- amorphous InGaZnO4 of low density (5.53 g/cm³), O atom (bonded to 3 In and 1 Ga; 3.01 Å from the defect) at interstitial H (charge +1; as a hydroxyl; nearest metals Ga at 2.3 Å, In at 2.8 Å, In at 2.9 Å, In at 3.2 Å and In at 3.3 Å): HSE06 on r²SCAN geometries (remark: such values missed their lab check; a learned potential made the glass) ¹⁷O quadrupolar coupling constant C_Q 2.95 MHz